* reduced-density amorphous InGaZnO₄ (ρ = 5.53 g cm⁻³), O atom (bonded to 1 In and 2 Ga; 3.86 Å from the defect) at interstitial H (charge +1; as a hydroxyl; nearest metals Ga at 2.3 Å, Ga at 2.3 Å, Zn at 2.5 Å, In at 2.9 Å and In at 3.0 Å): HSE06 on r2SCAN geometries (remark: such values missed their lab check; a learned potential made the glass; includes a lasting rearrangement of the glass) ¹⁷O quadrupolar coupling constant C_Q 5.23 MHz
* amorphous indium gallium zinc oxide with an atomic ratio of In:Ga:Zn = 2:2:1, O atom (bonded to 2 In, 1 Ga and 1 Zn at 1.87 to 2.61 Å), sample 8, generated by quenching, no defect introduced: r2SCAN with semicore states (remark: such values missed their lab check; a learned potential made the glass) ¹⁷O quadrupolar coupling constant C_Q -2.77 MHz
* amorphous indium gallium zinc oxide with an atomic ratio of In:Ga:Zn = 1:1:2, O atom (bonded to 2 In and 1 Zn; 3.61 Å from the defect) at interstitial H (charge -1; as a hydroxyl; nearest metals Zn at 2.3 Å, Zn at 2.4 Å, In at 2.5 Å, Ga at 2.6 Å and Ga at 2.8 Å): LAK on r2SCAN geometries (remark: such values missed their lab check; a learned potential made the glass; it may ionize in a larger cell; metals trap two of the electrons, and in HSE06 such forms are almost never as stable as charge +1) ¹⁷O quadrupolar coupling constant C_Q 4.53 MHz
* amorphous In-Ga-Zn oxide (In:Ga:Zn = 2:1:1), O atom (bonded to 1 In, 1 Ga and 1 Zn at 1.78 to 2.06 Å), defect-free, quenched sample 5: LAK on r2SCAN geometries (remark: such values missed their lab check; a learned potential made the glass) ¹⁷O quadrupolar coupling constant C_Q 5.13 MHz